{"compound": "Si₃N₄", "system": "struck N lattice atom, beta-Si₃N₄, struck atom on a threefold rotation axis, 3 bonds to Si, box of 182 atoms at 0 K, initial kinetic energy 20.6 eV directed at approx. 3° to [1̄010], 50° from the vector to a bonded atom, Si atom 1.1 Å ahead and 1.3 Å off the recoil line, single simulation", "method": "r²SCAN molecular dynamics", "residual N vacancy count": 1, "residual Si vacancy count": 0.00, "residual misplaced atom count (interstitial, shifted or anti-site)": 2, "number of same-species replacements": 0.00, "final PKA displacement [angstrom]": 1.6}